Computed values

- amorphous HfO2 surface with an OH density of 6.7 nm⁻², H2O adsorbed on a full inhibitor layer of CF3COOH (bound by CF3COOH + OH* → C2O2F3* + H2O; 4.2 per nm²), 1.19 nm² cell: transition-state theory on r2SCAN+rVV10 (remark: this method missed its lab check on layers' densities and losses; one patch of a glass that a learned potential made) Arrhenius activation energy Ea,des for desorption of the intact molecule, T = 250 °C 1.16 eV, log10 of the prefactor of molecular desorption in s⁻¹ at 250 °C 16.6, log10[k_des,mol (s⁻¹)] at 150 °C 2.8, log10[k_des,mol (s⁻¹)] at 250 °C 5.4, log10[k_des,mol (s⁻¹)] at 350 °C 7.2, log10[k_des,mol (s⁻¹)] at 450 °C 8.5